Simulation summary

Calculations on orthorhombic Ti2SiN4 (space group Cmmm, #65) with r²SCAN yield a magnetic moment per atom of 0.00 μB/atom.